DFT results

At the r2SCAN level, Ni2Sc6Sb (Immm) shows a DOS at E_F with SOC of 0.76 per eV per atom.
At the HSE06 level, Ag3Ca2Cl8 (C2/m) shows a maximum magnitude of the atomic-sphere moment μ(Ag) of 0.21 Bohr magnetons and a maximum magnitude of the atomic-sphere moment μ(Cl) of 0.14 Bohr magnetons.
At the r2SCAN+rVV10 level, ordered CdSnSb1.5As0.5 (C2) shows a distance between the nearest tin and arsenic atoms of 2.64 Å, a distance between the nearest cadmium and arsenic atoms of 2.65 Å and a distance between the nearest cadmium and antimony atoms of 2.80 Å.
According to HSE06, CdTlTeCl (P3m1) has a calculated bandgap energy of 2.45 eV.
At the r2SCAN+U level, V3P4O16 (P2_1/c) shows an elastic constant C44 of 43.9 GPa, an elastic constant C55 of 31.2 GPa, an elastic constant C66 of 48.0 GPa, an elastic constant C15 of 16.2 GPa, an elastic constant C25 of -7.9 GPa and an elastic constant C35 of 6.4 GPa.
According to r2SCAN, Au9Sn (C2/m) has a DOS at E_F with SOC of 0.30 per eV per atom.
According to r2SCAN, Rb2CuAuF8 (Immm) has an effective hole mass parallel to b of 4.6 m0 and a hole effective mass along the a axis of 14 m0.
According to r2SCAN, PuMgSr2O6 (P2_1/c) has an electron density-of-states effective mass of 19 m0, an effective conduction band density of states (300 K) of 2e+21 cm^-3, an energy difference between the first and second conduction bands of 0.00 eV, a hole density-of-states effective mass of 28 m0, a valence band effective density of states N_v at room temperature of 3.7e+21 cm^-3 and an energy separation between the two highest valence bands of 0.00 eV.
According to r2SCAN+rVV10 shifted to the HSE06 gap, RbCu2I3 (Pnma) has a long-wavelength refractive index of 2.05, an optical dielectric constant of 4.22, an index of refraction n for 589 nm light of 2.13, a birefringence in the long-wavelength limit of 0.076, a birefringence (λ = 589 nm) of 0.094 and an Abbe no. of 19.
At the r2SCAN+rVV10 level, Sn2LaNaSe4 (P2/m) shows a V_zz(Na) of -0.053 ×10²¹ V/m², a η_Q(Na) of 0.98, a magnitude of C_Q(Na) of 0.133 MHz, a frequency of the uppermost Na NQR line of 0.076 MHz, a V_zz(La) of -4.64 ×10²¹ V/m² and a η_Q(La) of 0.26.
According to r2SCAN, NiSmB4 (I4/mmm) has an ω_p of 2.79 eV, a root-mean-square Fermi velocity of 3.21 ×10⁵ m/s, a ρ_0 × λ of 22.6 ×10⁻¹⁶ Ω m², a plasma frequency along the direction where it is lowest of 2.79 eV, a largest principal plasma frequency of 2.80 eV and a ρλ product along the best axis of 22.0 ×10⁻¹⁶ Ω m².
At the r2SCAN level, GaCuRuMg (Pmmm) shows a width of the photon-energy range with hyperbolic dispersion of 0.00 eV and an avg. Im ε_inter for λ from 800 to 2500 nm of 25.